With vdW-DF-C09, we obtain for Cl substituting for O (5-fold site) in RbLiCrO4 (P31c) (1 in 24) (remark: doubtful: the cell's symmetry or starting geometry may have kept it from a lower structure) a calculated gap between filled and empty levels of 0.000 eV.
Calculations on a Mn_i^{×} center in SrB2MnO6 (R-3) (40-atom cell) with HSE06 hybrid DFT yield a calculated gap between filled and empty levels of 1.421 eV, a net spin moment of the cell of 19 μB and a largest spin moment on one atom of 4.524 μB.
With HSE06 hybrid DFT, we obtain for a W_Pb center in β-lead dioxide (1 in 8) a calculated gap between filled and empty levels of 0.000 eV.
With vdW-DF2, we obtain for a neutral Hg interstitial in Hg2SSe (I-42d) (32-atom cell) a calculated gap between filled and empty levels of 0.146 eV.
With HSE06 hybrid DFT, we obtain for a Li_i^{×} center in MnB2TiO6 (R-3) (40-atom cell) (remark: doubtful: the run may have ended in a false, metastable or unconverged electronic or spin state) a calculated gap between filled and empty levels of 0.089 eV.
Calculations on CrIn2SbO8 (Cmmm) with SCAN+rVV10 yield a calculated gap between filled and empty levels of 0.240 eV.
With WC, we obtain for Cd3S2Te (P63mc) a calculated gap between filled and empty levels of 0.000 eV.
Calculations on a Pb_Ga center in sodium hexafluorogallate (R-3) (1 in 4) with DD-RSH-CAM yield a calculated gap between filled and empty levels of 4.977 eV, a net spin moment of the cell of 1 μB and a largest spin moment on one atom of 0.302 μB.
With WC, we obtain for a Sn_Sb center (site 2 of 7) in Ga6Al2AsSb7 (Cm) (7.14% Sn) a calculated gap between filled and empty levels of 0.000 eV.
With r2SCAN+SOC, we obtain for Pd substituting for Cu in Cu2HgSnS4 (I-42m) (1 in 10) a calculated gap between filled and empty levels of 0.000 eV.
With PBEsol+D3(BJ), we obtain for a neutral Cu interstitial in Cs2ZnSi (Cmcm) (32-atom cell) a calculated gap between filled and empty levels of 0.053 eV.
With DFT-LDA, we obtain for a V_Zn^{×} center (site 1 of 2) in ordered Mg0.5Zn0.5O (C222) (24-atom cell) a calculated gap between filled and empty levels of 0.083 eV.